Calculated properties

Task: estimate the HSE06 (relaxed in HSE06) result for H interstitial in amorphous In-Zn-O (In:Zn = 2:1) (168-atom cell, configuration 2, Fermi energy at the conduction band edge, ½H$_2$ reference) (remark: a learned potential made the glass; the activation energy is too high, to judge by measurements).
Answer: E$_{form}$,min + E$_{mig}$ (long-range), charge +1 -0.18 eV

Task: estimate the DFT-r2SCAN result for H interstitial in amorphous In-Ga-Zn-O (In:Ga:Zn = 4:2:3) (sample-averaged, E$_F$ = CBM, ½H$_2$ reference) (remark: a learned potential made the glass; the activation energy is too high, to judge by measurements).
Answer: E$_{form}$,min + E$_{mig}$ (long-range), charge +1 -0.02 eV

Task: estimate the DFT-HSE06 result for oxygen vacancy in amorphous indium–zinc oxide (In:Zn atomic ratio 1:1) (162-atom cell, configuration 3, Fermi energy at the conduction band edge, ½O$_2$ reference) (remark: a learned potential made the glass; not checked against measurements).
Answer: E$_{form}$,min + E$_{mig}$ (long-range), charge +2 2.24 eV

Task: estimate the DFT-HSE06 result for O-site vacancy in the amorphous phase of In$_2$O$_3$ (180-atom cell, configuration 5, Fermi energy at the conduction band edge, ½O$_2$ reference) (remark: a learned potential made the glass; not checked against measurements).
Answer: E$_{form}$,min + E$_{mig}$ (long-range), charge +2 1.88 eV

Q: What does HISS give for an O vacancy in amorphous In-Zn oxide (In:Zn = 5:1) (174-atom sample no. 6, Fermi level at the conduction band minimum, against ½O2) (remark: a learned potential made the glass; not checked against measurements; the highest saddle's energy is only estimated)?
A: The E$_{form}$,min + E$_{mig}$ (long-range), charge +2 is 3.47 eV.

Q: What does DFT-HSE06 give for H interstitial in low-density amorphous InGaZnO$_4$ (5.24 g/cm³) (168-atom cell, configuration 5, Fermi energy at the conduction band edge, ½H$_2$ reference) (remark: a learned potential made the glass; the activation energy is too high, to judge by measurements)?
A: The E$_{form}$,min + E$_{mig}$ (long-range), charge +1 is 0.39 eV.

Q: What does DFT-HSE06 give for oxygen vacancy in amorphous In–Ga–Zn–O (In:Ga:Zn = 1:3:2) (168-atom cell, configuration 1, Fermi energy at the conduction band edge, ½O$_2$ reference) (remark: a learned potential made the glass; not checked against measurements; corrected for the glass's own relaxation)?
A: The E$_{form}$,min + E$_{mig}$ (long-range), charge +2 is 4.31 eV.

Q: What does DD-PBE0 give for H interstitial in amorphous Ga-Zn-O (Ga:Zn = 1:1) (162-atom cell, configuration 7, Fermi energy at the conduction band edge, ½H$_2$ reference) (remark: a learned potential made the glass; the activation energy is too high, to judge by measurements)?
A: The E$_{form}$,min + E$_{mig}$ (long-range), charge +1 is 1.48 eV.